First-principles data

We ran r²SCAN on TaNbCrRu [P4mm] and found that its nearest neighbours (Nb–Cr) is 2.66 Å, its nearest neighbours (Ta–Cr) is 2.67 Å and its nearest neighbours (Ta–Ru) is 2.73 Å.
We ran r2SCAN+U on CeB$_{2}$O$_{4}$Br [P$\bar{1}$] and found that its nearest neighbours (B–O) is 1.33 Å, its nearest neighbours (Ce–O) is 2.39 Å and its nearest neighbours (B–Br) is 2.94 Å.
We ran r²SCAN on Mg$_{2}$EuH$_{6}$ [P4/mmm] and found that its nearest neighbours (Mg–H) is 1.80 Å and its nearest neighbours (Eu–H) is 2.49 Å.
When NbCuO$_{3}$ [Pnma] is calculated with r²SCAN, the nearest neighbours (Cu–O) is 1.94 Å and the nearest neighbours (Nb–O) is 1.99 Å.
We ran r²SCAN on Ni$_{2}$ZrY$_{2}$ [Immm] and found that its nearest neighbours (Ni–Ni) is 2.48 Å, its nearest neighbours (Zr–Ni) is 2.56 Å and its nearest neighbours (Y–Ni) is 2.91 Å.
When Zr$_{3}$GeP [Cmcm] is calculated with r²SCAN, the nearest neighbours (Zr–P) is 2.48 Å and the nearest neighbours (Zr–Ge) is 2.74 Å.
We ran r²SCAN on Zn$_{4}$AgPd [Cmmm] and found that its nearest neighbours (Zn–Zn) is 2.61 Å, its nearest neighbours (Ag–Zn) is 2.66 Å and its nearest neighbours (Pd–Zn) is 2.66 Å.
We ran r²SCAN on TiNbZn [C2/m] and found that its nearest neighbours (Zn–Zn) is 2.73 Å, its nearest neighbours (Nb–Nb) is 2.74 Å and its nearest neighbours (Ti–Ti) is 2.74 Å.
We ran r²SCAN on Al$_{2}$AuRu [P4/mmm] and found that its nearest neighbours (Ru–Al) is 2.59 Å and its nearest neighbours (Au–Al) is 2.72 Å.
We ran r2SCAN+U on Mo$_{2}$Cr$_{2}$LaSr$_{3}$O$_{12}$ [Pm] and found that its nearest neighbours (Mo–O) is 1.90 Å, its nearest neighbours (Cr–O) is 1.94 Å, its nearest neighbours (La–O) is 2.43 Å and its nearest neighbours (Sr–O) is 2.51 Å.
We ran r²SCAN on BeCeLaN$_{3}$ [P2$_{1}$/m] and found that its nearest neighbours (Be–N) is 1.68 Å, its nearest neighbours (Ce–N) is 2.33 Å and its nearest neighbours (La–N) is 2.53 Å.
We ran r²SCAN on Fe$_{5}$B$_{6}$ [Cmmm] and found that its nearest neighbours (B–B) is 1.71 Å and its nearest neighbours (Fe–B) is 2.11 Å.
When Rh$_{5}$Ti$_{4}$Ca [P4/mmm] is calculated with r²SCAN, the nearest neighbours (Ti–Rh) is 2.55 Å and the nearest neighbours (Ca–Ca) is 3.08 Å.
We ran r2SCAN+U on Ta$_{2}$TiRa$_{3}$O$_{9}$ [P$\bar{1}$] and found that its nearest neighbours (Ta–O) is 1.94 Å, its nearest neighbours (Ti–O) is 2.18 Å and its nearest neighbours (Ra–O) is 2.92 Å.
When Ba$_{3}$As$_{4}$ [Fdd2] is calculated with r2SCAN+rVV10, the nearest neighbours (As–As) is 2.46 Å and the nearest neighbours (Ba–As) is 3.27 Å.
When SrNb3Se6 [P63/mcm] is calculated with r2SCAN+rVV10, the nearest neighbours (Nb–Se) is 2.60 Å and the nearest neighbours (Sr–Se) is 3.04 Å.